* β-trisilicon tetranitride, Pd(i) center: r²SCAN with HSE06 band edges (remark: a lower state may be missing; such peaks were too low in GaN) PL band maximum ħω_max for radiative capture of a CBM electron in charge state +1 2.97 eV